DFT results

| Formula | Functional | Remark | Electron barrier [eV] | Hole barrier [eV] |
|---|---|---|---|---|
| NiGe on GaN(0001) | r2SCAN with HSE06 band edges | this method failed its lab check | 1.02 | 2.14 |
| Ga2AsP(001) contacted by PdSn4 | r2SCAN with HSE06 band edges | this method failed its lab check | 1.07 | 0.74 |
| Ge(111) contacted by HfC | r2SCAN with HSE06 band edges | this method failed its lab check | 0.49 | 0.17 |
| I4/mmm NbPd3(001) on Cmc21 Sr2Nb2O7(010) | r2SCAN+rVV10 with HSE06 band edges | this method failed a lab check: a barrier's change between two metals on one substrate | -0.07 | 4.12 |
| β-Ga2O3(001) contacted by ScH2 | r2SCAN with HSE06 band edges | this method failed its lab check | -0.19 | 4.37 |
| GaN(000-1) contacted by NbAl3 | r2SCAN with HSE06 band edges | this method failed its lab check | 0.18 | 2.97 |
| GaP(001) contacted by Co | r2SCAN with HSE06 band edges | this method failed a lab check: a barrier's change between two contacts on one III–V crystal; this method failed a lab check: a barrier's change between two nitrides or other such compounds on Si or Ge | 1.25 | 0.98 |
| CdSe(000-1) contacted by RhSb | r2SCAN with HSE06 band edges | this method failed its lab check | 0.33 | 1.09 |